Computed values

Within LAK on r2SCAN geometries, an In atom (bonded to 6 O at 2.07 to 2.38 Å) in amorphous In-Ga mixed oxide with a molar In-to-Ga ratio of 1:1 (defect-free, melt-quenched sample 7) (remark: such values missed their lab check, which had only other elements; a learned potential made the glass) is found to have a quadrupole coupling C_Q of ¹¹⁵In of -157 MHz.
An In atom (bonded to 6 O; to 5 O without the defect; 3.97 Å from the defect) at an O vacancy (charge +2; the missing O was bonded to 2 In and 1 Ga; nearest metals Ga at 2.1 Å, In at 2.3 Å, In at 3.2 Å, In at 3.2 Å and Zn at 4.0 Å) in low-density a-InGaZnO$_{4}$ model with ρ = 4.75 g·cm⁻³ was studied in HSE06 on r2SCAN geometries (remark: such values missed their lab check, which had only other elements; a learned potential made the glass; includes a lasting rearrangement of the glass; the sign means little, as η is near 1), where its quadrupole coupling C_Q of ¹¹⁵In equals -261 MHz.
Within LAK on r2SCAN geometries, an In atom (bonded to 5 O; to 6 O without the defect; 2.36 Å from the defect) at an O vacancy (charge 0; the missing O was bonded to 4 In; nearest metals In at 1.4 Å, In at 2.0 Å, In at 2.4 Å, In at 2.8 Å and Zn at 3.7 Å) in amorphous In-Zn mixed oxide with a molar In-to-Zn ratio of 2:1 (remark: such values missed their lab check, which had only other elements; a learned potential made the glass) is found to have a quadrupole coupling C_Q of ¹¹⁵In of -128 MHz.
An In atom (bonded to 5 O; 3.57 Å from the defect) at an O vacancy (charge +2; the missing O was bonded to 4 Zn; nearest metals Zn at 1.9 Å, Zn at 2.2 Å, Zn at 2.4 Å, Zn at 2.7 Å and Zn at 2.9 Å) in amorphous In-Ga-Zn oxide (In:Ga:Zn = 1:1:2) was studied in HSE06 on r2SCAN geometries (remark: such values missed their lab check, which had only other elements; a learned potential made the glass), where its quadrupole coupling C_Q of ¹¹⁵In equals -190 MHz.